Simulation summary

α-cristobalite SiO2(101) with 4.9 single silanols per nm², band of the bend of OH bonded to Si (mixed with the Si-O stretch of OH bonded to Si; motion of the slab's own bonds; the higher in wavenumber of 2 such; 4 modes per cell) at the reacting site before the step O-SiMe3* + AlCl3 → O-AlCl2* + SiMe3Cl (earlier: SiMe3(NMe2) binds at O-H and loses NMe2 as HNMe2), 1.6 nm² cell
functional: PBEsol
remark: such values missed their lab check in r2SCAN+rVV10
intensity-weighted ⟨ν̃_harm⟩: 993 cm-1